Computed values

According to transition-state theory on optB88-vdW//r2SCAN+rVV10, the reaction O-H* + AlMe2(OiPr) → O-AlMe(OiPr)* + CH4 (AlMe2(OiPr) = isopropoxodimethylaluminium) at a full inhibitor layer of acetic acid (bound by AcOH + OH* → C2H3O2* + H2O; 3.4 per nm²) on amorphous SiO2 surface bearing 4.1 OH groups per nm² (1.45 nm² cell, gas at 10 Pa) (remark: not checked against measurements; an unconfirmed saddle; one patch of a glass that a learned potential made; the slab has a lower form; with estimated vibrations) has a decadic logarithm of the rate coefficient in s⁻¹ for reaction out of the adsorbed state at 250 °C of 2.8.